First-principles data

We ran RPBE on rescaled rev-vdW-DF2 geometries on a single As-for-Ti substitution 1.3 Å deep in the Si-terminated C49-TiSi2(021) slab (a < c < b, off-site As after relaxation) (remark: the same calculation in rev-vdW-DF2 missed its lab check on pure metals; the real surface would probably be partly covered by its own adatoms; metastable, as the impurity lies lower away from the site) and found that its ΔE_sub (As from AsH3(g) − 3/2 H2(g), Ti to Ti(s)) is 1.95 eV.